First-principles data

At the DFT-r2SCAN level, MgAg2SiSe3S (Cm) (T = 300 K) shows a lattice thermal conductivity (a) of 0.85 W/(m K), a lattice thermal conductivity (b) of 0.68 W/(m K) and a lattice thermal conductivity (c) of 0.66 W/(m K).

According to r2SCAN+rVV10, MgMnGa4Se8 (P-4) (at 600 K) has a cubic forces at classical thermal displacements percent of harmonic of 25, a four phonon percent of heat carrying phonons scattering of 15 and a tunnelling percent of conductivity of 5.

At the r2SCAN+U level, NbCoBa2O6 (I4/mmm) shows a vibrational free energy (50 K) of 55 meV/atom, a vibrational free energy (100 K) of 53 meV/atom, a vibrational free energy (200 K) of 42 meV/atom, a vibrational free energy (298 K) of 22 meV/atom, a vibrational free energy (600 K) of -76 meV/atom and a vibrational free energy (1000 K) of -264 meV/atom.

At the r2SCAN + SOC level, hole carriers in Tm2Si2O7 (C2/m) shows a Seebeck coefficient at 600 K (doping 1e+18 per cm³) of 799 μV/K, a Seebeck coefficient at 600 K (doping 1e+19 per cm³) of 600 μV/K, a Seebeck coefficient at 600 K (doping 1e+20 per cm³) of 403 μV/K and a Seebeck coefficient at 600 K (doping 1e+21 per cm³) of 215 μV/K.

At the r2SCAN+rVV10 level, Ag2CaBa2S4 (C2/m) shows a rms displacement at 298 K (Ca, a) of 0.109 Å, a rms displacement at 298 K (Ca, b) of 0.097 Å, a rms displacement at 298 K (Ca, c) of 0.091 Å, a rms displacement at 298 K (S, a) of 0.101 Å, a rms displacement at 298 K (S, b) of 0.099 Å and a rms displacement at 298 K (S, c) of 0.099 Å.

According to DFT-r2SCAN, IrSbTe (P213) has a Frohlich binding (hole) of 4 meV and a Frohlich binding (electron) of 8 meV.

At the r2SCAN and HSE06 level, IrF4 (Fdd2) shows a highest polar longitudinal frequency of 713 cm-1.

At the DFT-r2SCAN level, Zn2SeO7Te (P21) shows an elastic constant (C11) of 121 GPa, an elastic constant (C12) of 34.8 GPa, an elastic constant (C13) of 42.9 GPa, an elastic constant (C22) of 68.5 GPa, an elastic constant (C23) of 30.2 GPa and an elastic constant (C33) of 84.3 GPa.

According to r2SCAN+rVV10, InCuSiSe4 (I-4) (T = 300 K) has a median free path (heat carriers) of 100 nm, a median speed (heat carriers) of 1.9 km/s and a median lifetime (heat carriers) of 40 ps.

According to r2SCAN and PBEsol+U, Sn12EuNa10 (I-43m) has a largest longitudinal e of 0.18 C/m², a largest longitudinal d of 5.7 pC/N, a largest shear d of 9.8 pC/N, a size of hydrostatic d of 0.0 pC/N, a largest longitudinal g of 31.3 mV m/N and a largest thickness coupling k2 of 0.4 %.

According to r2SCAN+U, Fe4O3F5 (Cmcm) (at 300 K) has a cubic forces at classical thermal displacements percent of harmonic of 18, a four phonon percent of heat carrying phonons scattering of 9 and a tunnelling percent of conductivity of 13.

According to DFT-r2SCAN, ZnBaAsF (P4/nmm) has an isochoric specific heat at 298 K of 0.320 J/(g K).